DFT results

Zn$_{3}$TeS$_{2}$ (space group Cc, no. 9) by r2SCAN shifted to the HSE06 gap => n(589 nm) at 34° from the a axis 2.61, b-axis refractive index at 589 nm 2.62, n at 589 nm along the indicatrix axis 15° from the crystallographic c axis 2.63
Cs$_{2}$NiP$_{2}$S$_{6}$ (space group P2$_{1}$/c, no. 14) by r2SCAN+rVV10 shifted to the HSE06 gap => n$_{∞}$ 2.10, electronic dielectric constant 4.39, n at 589 nm 2.17, Δn (long-wavelength limit) 0.214, Δn at 589 nm 0.242, Abbe no. 21
ZrCr$_{6}$P$_{4}$ (space group P$\bar{6}$m2, no. 187) by r²SCAN => cell volume per atom 13 Å³/atom
C$_{12}$H$_{34}$Cl$_{2}$N$_{2}$O$_{2}$ (space group P$\bar{1}$, no. 2) by r2SCAN+rVV10 shifted to the HSE06 gap => n(589 nm) at 26° from the a axis 1.58, n at 589 nm along the indicatrix axis 22° from the crystallographic c axis 1.59, refractive index at 589 nm for light polarized at 45° to b 1.59
Y$_{4}$Ag$_{2}$AuAl (space group R$\bar{3}$m, no. 166) by r²SCAN => σ$_{abs}$/V for a small spherical nanoparticle in water at λ = 400–700 nm 22 μm²/μm³, σ$_{abs}$/V for a small spherical nanoparticle in water at λ = 700–1350 nm 8.8 μm²/μm³
Nb$_{6}$InSb (space group Pm$\bar{3}$, no. 200) by r²SCAN => magnetic moment per atom 0.1 Bohr magnetons per atom
MoNiSi (space group Pnma) by r²SCAN => reflectivity for light of wavelength 450 nm 49 %, reflectivity for light of wavelength 550 nm 54 %, reflectivity for light of wavelength 633 nm 54 %, reflectivity for light of wavelength 650 nm 55 %
C2S2Cl4 (space group P21/c) by r2SCAN+rVV10 => elastic modulus c$_{46}$ 4.9 GPa
Ca3Au2Bi3 (space group Cmcm) by r2SCAN+rVV10 => electron occupation of the 5d subshell per gold atom 9.8, occupied Au 5d band centre relative to E$_{F}$ -4.84 eV, electron occupation of the 6s subshell per bismuth atom 1.9, occupied Bi 6s band centre relative to E$_{F}$ -11.16 eV, electron occupation of the 6p subshell per bismuth atom 4.3, occupied Bi 6p band centre relative to E$_{F}$ -2.62 eV
NaSc2F7 (space group Cmmm) by r2SCAN with spin–orbit coupling => hole-band spin splitting 0.00 meV, valence-band spin-splitting coefficient α 0.00 eV Å, conduction-band spin splitting 0.00 meV, conduction band spin splitting parameter α$_{c}$ 0.00 eV Å
Rb$_{3}$Hg$_{4}$F$_{12}$ (space group Im$\bar{3}$, no. 204) by r²SCAN => perceptual lightness L* 20, redness (a*) -4, CIELAB yellow-blue coordinate b* -7, chroma in the CIE L*a*b* colour space 8
Mg2ZnBi2 (space group P3m1) by r2SCAN+rVV10 => Fermi-level DOS including spin-orbit effects 0.17 per eV per atom
La12GaSi5 (space group Immm) by r²SCAN => ε$_{2}$^inter(3 eV) 12, ε$_{2}$^inter(5 eV) 6.9
BaAg$_{2}$In (space group P6$_{3}$/mmc, no. 194) by r²SCAN => plasma frequency ω$_{p}$ 4.67 eV, Fermi-surface rms average of v$_{F}$ 6.55 ×10⁵ m/s, λ × ρ$_{0}$ 17.1 ×10⁻¹⁶ Ω m², minimum unscreened plasma frequency 2.48 eV, largest principal plasma frequency 5.45 eV, resistivity scaling figure of merit ρλ for the best axis 13.6 ×10⁻¹⁶ Ω m²
La$_{9}$Ru$_{4}$In$_{5}$ (space group I4/mmm, no. 139) by r²SCAN => modulus of rigidity 22.6 GPa, Young's modulus E 59.5 GPa, Poisson's ratio 0.32, ρ$_{calc}$ 7.47 g cm⁻³, bulk modulus 53.3 GPa, A$_{U}$ 1.3
La5Ru2Sn (space group I4/mcm) by r²SCAN => formation energy per atom -0.5 eV/atom
Sr$_{2}$AmTaO$_{6}$ (space group P2$_{1}$/c, no. 14) by r2SCAN shifted to the HSE06 gap => threshold energy for direct absorption of 1 per micrometer 3.18 eV, computed onset energy in excess of the band gap E$_{g}$ 0.18 eV, threshold energy for direct absorption of 10 per micrometer 3.33 eV, α at 589 nm (direct transitions only) 0.00 per μm, limiting efficiency of a 0.5-micrometre-thick solar cell based on the direct absorption spectrum 2.0 %
HfCuGaGe (space group P4/nmm, no. 129) by r²SCAN => Cu–Ge nearest-neighbor distance 2.53 Å, d$_{NN}$(Ga–Ga) 2.69 Å, Hf–Ge nearest-neighbor distance 2.74 Å
Sr$_{7}$Sb$_{3}$O$_{2}$ (space group I4/mmm, no. 139) by r2SCAN+rVV10 => average interband ε₂ between 800 and 2500 nm 6.2
C$_{28}$H$_{32}$N$_{2}$O$_{4}$S$_{4}$ (space group P$\bar{1}$, no. 2) by r2SCAN+rVV10 => average QTAIM charge of C 0.01 e, average QTAIM charge of H 0.05 e, average QTAIM charge of O -1.37 e, average QTAIM charge of N -1.36 e, average QTAIM charge of S 1.55 e
Ba$_{2}$Au$_{4}$Ge$_{3}$Sb (space group P$\bar{4}$m2, no. 115) by r²SCAN => barium electric field gradient (V$_{zz}$) 2.42 ×10²¹ V/m², asymmetry parameter η of the Ba EFG tensor 0.34, modulus of the barium nuclear quadrupole coupling e²Qq/h 13.8 MHz, highest pure quadrupole resonance frequency of barium 7.03 MHz, antimony electric field gradient (V$_{zz}$) -14.4 ×10²¹ V/m², asymmetry parameter η of the Sb EFG tensor 0.00
Rb$_{2}$TeSe$_{4}$ (space group C2/m, no. 12) by r2SCAN+rVV10 => elastic modulus c$_{44}$ 10.1 GPa, elastic modulus c$_{55}$ 14.4 GPa, elastic modulus c$_{66}$ 17.8 GPa, elastic modulus c$_{15}$ -6.6 GPa, elastic modulus c$_{25}$ -5.4 GPa, elastic modulus c$_{35}$ -2.5 GPa
CrCoB$_{3}$ (space group Cmcm, no. 63) by r²SCAN => plasma frequency ω$_{p}$ 2.63 eV, Fermi-surface rms average of v$_{F}$ 2.41 ×10⁵ m/s, λ × ρ$_{0}$ 18.4 ×10⁻¹⁶ Ω m², minimum unscreened plasma frequency 2.22 eV, largest principal plasma frequency 3.21 eV, resistivity scaling figure of merit ρλ for the best axis 13.7 ×10⁻¹⁶ Ω m²
K$_{4}$UO$_{5}$ (space group P$\bar{1}$, no. 2) by r2SCAN shifted to the HSE06 gap => threshold energy for direct absorption of 1 per micrometer 4.60 eV, computed onset energy in excess of the band gap E$_{g}$ 0.55 eV, threshold energy for direct absorption of 10 per micrometer 4.96 eV, α at 589 nm (direct transitions only) 0.00 per μm, limiting efficiency of a 0.5-micrometre-thick solar cell based on the direct absorption spectrum 0.0 %